amorphous Si61Ge34Zn5 oxide was studied in DFT-r2SCAN (remark: a learned potential made the glass), where its static dielectric constant equals 4.73.